bond scission of adsorbed MoO$_2$ that gives MoO* and O* on molybdenum (110) by optB88-vdW//rev-vdW-DF2 (remark: the same calculation in rev-vdW-DF2 missed its lab check; the saddle has no imaginary mode on a rigid slab; an earlier saddle may be higher) → transition-state energy relative to the adsorbed reactant 0.15 eV
amorphous InGaZnO4 of low density (5.24 g/cm³), Zn atom (bonded to 4 O; 3.33 Å from the defect) at an O vacancy (charge +2; the missing O was bonded to 1 Ga and 2 Zn; nearest metals Zn at 1.9 Å, Zn at 2.0 Å, Ga at 2.2 Å, Zn at 3.3 Å and Ga at 3.5 Å) by LAK on r²SCAN geometries (remark: such values missed their lab check; a learned potential made the glass) → electric quadrupole interaction constant C_Q(⁶⁷Zn) -19.3 MHz
gas-phase formation of Rh(SiH$_3$)(CO)$_4$ and SiH$_4$ from RhH(CO)$_4$ and Si$_2$H$_6$ by silylation by PBE0-D3(BJ)//ωB97X-D3(BJ) (remark: not checked against measurements) → activation enthalpy at 298 K relative to the separated reactants on the singlet surface 184.0 kJ mol⁻¹
4H-SiC (P6$_3$mc), Ni$_\text{i}$ center, 4H polytype, charge +1, spin 1/2, about Cs symmetry, nucleus: Si with 4 C at 1.85 to 1.89 Å, 3.74 Å from the atom with the most spin by r²SCAN on HSE06 geometries → ∫(ρ↑ − ρ↓) dV over the atom's Voronoi cell 0.003 electrons
zinc-blende SiGe (F-43m), vacancy of Ge next to interstitial F, an ordered alloy, charge -1, spin 1, about Cs symmetry, nucleus: Si with 4 Ge at 2.40 to 2.42 Å, 2.42 Å from the atom with the most spin, mean of 2 alike, the lower in isotropic coupling's size of 2 such by PBEsol on HSE06 geometries (remark: the isotropic part lacks core polarization) → isotropic hyperfine interaction with the ²⁹Si nucleus -8.30 MHz, A$_{dip}$(²⁹Si) (A∥ = A$_{iso}$ + 2A_dip) -2.43 MHz
reaction Ru(CH3NC(CH2)NCH3)(Me-amd)(CO)2* → Ru(Me-amd)(CO)2* + CH3NC(CH2)NCH3* on Ru(10-11), Me-amd: N,N'-dimethylacetamidinate by rev-vdW-DF2 (remark: this method puts whole depositions too far uphill) → reaction energy with each species adsorbed separately -0.88 eV
α-Ga2O3 (R-3c), Zn on Ga's site, charge -1, no free-carrier scattering, 1e20 defects/cm³, averaged over directions by HSE06 (partly with r²SCAN force constants) + T-matrix and Boltzmann transport (remark: the same calculation in r2SCAN missed its lab check on dopants that give free carriers; the defect's scattering is probably a little low) → lattice thermal conductivity suppression (1 − κ$_L$/κ$_L$,0) at 300 K 2.3 %, additional thermal resistivity at 300 K 1.6 m K/kW
SiHMe3 adsorbed on bare Ir(111), coverage 0.98 × 10¹⁴ cm⁻², molecular state by r²SCAN+rVV10 (remark: at best metastable, as a reacted form is lower in r2SCAN+rVV10) → shortest nonbonded H···Ir distance between adsorbate H and surface Ir 2.45 Å, maximum change in C–H bond length upon adsorption 0.011 Å
(101) surface of α-cristobalite SiO$_2$ with 4.9 Q³ silanols/nm², band of the bend of OH bonded to Hf and Si (mixed with the bend of OH bonded to Si; motion of the slab's own bonds; the higher in wavenumber of 2 such; 2 modes per cell) at the reacting site before the step Hf-O-H* + SiCl4 → Hf-O-SiCl3* + HCl (earlier: HfCl4 binds at O-H and loses Cl as HCl, then H2O replaces the grafted group's Cl with OH, releasing HCl (three times)), cell covering 1.6 square nanometres by r²SCAN+rVV10 (remark: not checked against measurements) → infrared intensity I$_⊥$ (per cell, field perpendicular to the surface plane) 17 km/mol
hydroxylated α-Al$_2$O$_3$(0001) surface with 15.3 bridging OH groups per nm², F atom (bonded to Ge; accepting an H bond from O; one of 4 alike) of intact adsorbed GeF4, coverage = 0.73/nm2 by HSE06 ΔSCF on r²SCAN+rVV10 geometries (remark: not checked against measurements) → F 1s core-level shift with respect to Ge-bound F in gaseous GeF$_4$ -3.90 eV
otherwise clean Ge(001)-2×1 in which one Sn atom replaces the first atom's dimer partner, reaction Cl* + H* → HCl(g) (recombinative desorption) at neighbouring atoms of two dimers in one row (Ge-Cl and Ge-H), cell cross-section 2.56 nm² parallel to the surface by rev-vdW-DF2//r²SCAN+rVV10 (remark: not checked against measurements) → reaction energy to the separated products 1.48 eV, E$_{rxn}$, adsorbed final state, no desorption 1.15 eV, product desorption energy 0.34 eV
HfSiO$_4$ (I4$_1$/amd), Va$_\text{Hf}$ center, total spin moment of 2 μB in the +2 charge state and 1 μB in the +1 charge state, with a metastable structure in the +1 charge state by HISS (remark: such values missed their lab check) → FWHM at 0 K of the luminescence from electron capture by a centre of charge +2 0.65 eV
ion-pair production in the gas phase (e + PO$_2$H → H⁺ + PO$_2$⁻ + e) by B2GP-PLYP-D3(BJ)//ωB97X-D3(BJ) (remark: not checked against measurements) → thermochemical threshold at 0 K 13.61 eV
(111) surface of germanium with every outermost atom terminated by a single hydrogen atom, etch step (*Ge)3Ge(OH) + HF(g) → (*Ge)2GeF(OH) + *GeH (HF breaking the Ge-Ge back bond), computational cell spanning 1.25 nm² in the surface plane by transition-state theory on HSE06-D3(BJ)//r²SCAN+rVV10 (remark: r2SCAN+rVV10 missed its lab check on barriers) → log10 of the elementary-step rate constant in s⁻¹ from the adsorbed state at T = 25 °C -24.5, log10 of the elementary-step rate constant in s⁻¹ from the adsorbed state at T = 250 °C -8.6, log10 of the elementary-step rate constant in s⁻¹ from the adsorbed state at T = 600 °C 0.0
lone iridium atom on a free-standing one-layer 1T-SnS$_2$ membrane with one missing S atom in the top face, saddle-point geometry for through-sheet diffusion by r²SCAN+rVV10 → sheet distortion energy (E$_{dist}$) 3.61 eV
CO adsorbate on the (110) face of fluorinated rutile TiO$_2$, 5.2 terminal F/nm² and 5.2 bridging F/nm², coverage 0.87 × 10¹⁴ cm⁻², molecular state by RPBE-D3//r²SCAN+rVV10 (remark: not checked against measurements; depends on the slab's thickness; the surface is metastable, as it has a lower form) → adsorption energy, negative when adsorption is favourable -0.13 eV
gaseous MoCl2Br3⁺, singlet, cation of: tribromodichloromolybdenum by PBE0-D3(BJ)//ωB97X-D3(BJ) (remark: a ground state's spin is unsure) → E(triplet) − E(singlet) 0.28 eV
aqueous [VO$_2$Cl(OH)]⁻ ion, tetrahedral, spin multiplicity 1 by ωB97M-V/SMD//B3LYP-D4 with no outer waters → HOMO eigenvalue -10.340 eV, lowest unoccupied MO energy (orbital may be spatially diffuse) 0.336 eV, implicit-solvent free energy of solvation -248.3 kJ mol⁻¹, dipole moment relative to the centre of mass 4.02 D
amorphous indium-zinc oxide (1:3 In:Zn), O atom (bonded to 2 In and 2 Zn; 3.46 Å from the defect) at interstitial H (charge -1; as a hydroxyl; nearest metals Zn at 2.0 Å, Zn at 2.2 Å, Zn at 2.6 Å, In at 2.6 Å and Zn at 2.7 Å) by r2SCAN (remark: not checked against measurements; a learned potential made the glass; it may ionize in a larger cell; metals trap two of the electrons, and in HSE06 such forms are almost never as stable as charge +1; without the cell's charged background, about 0.2 eV higher per unit of positive charge; with the core hole its sign may differ) → O 1s XPS binding energy shift (initial-state approximation) referenced to the mean of all O sites in the defect-free film -0.03 eV, initial-state O 1s core-level shift (CLS) from the same atom's binding energy in the pristine structure -0.17 eV
individual Cu adatom on top of the second pseudomorphic Cu layer on Rh(111) by transition-state theory on RPBE with PBEsol's prefactor (remark: not checked against measurements; the program warned about an electronic state; the added element's arrangement is assumed; only a scale, as the barrier is under 3 kT) → per-path rate constant for hopping in the lowest-barrier direction at 25 °C 2.2e+11 s⁻¹, per-path rate constant for hopping in the lowest-barrier direction at 100 °C 3.5e+11 s⁻¹, per-path rate constant for hopping in the lowest-barrier direction at 250 °C 5.9e+11 s⁻¹, per-path rate constant for hopping in the lowest-barrier direction at 400 °C 7.9e+11 s⁻¹
monoclinic HfO$_2$ (P2$_1$/c), Ba$_\text{Hf}$ center, net magnetization 0 μB (q = 0), 1 μB (q = -1) by HSE06 (remark: one charge is never the lowest (negative U); from an extrapolated curve; such barriers missed their lab check, and real ones can be far lower) → ΔE$_b$ for e⁻ capture (Marcus), initial charge state 0 0.06 eV
breakup of free BF(NH$_3$)⁺ into the NH$_3$⁺ fragment ion and its neutral partner BF by ωB97M-V//ωB97X-D3(BJ) (remark: not checked against measurements) → dissociation energy D_0 2.94 eV
dissociation of MoO(OH)N* into MoON* and OH* on Mo/N-terminated β-Mo$_2$N(001) by rev-vdW-DF2 (remark: this method missed its lab check) → transition-state energy relative to the adsorbed reactant 1.09 eV
a free-standing (101) film of 8 cation layers cut from polar orthorhombic (Pca21) ZrO2, polar axis c, bare by r²SCAN+rVV10 (remark: not checked against measurements; it may have no barrier to the lower form; only metastable) → distance between cation planes 7 and 8, counting from the positively polarised side 1.608 Å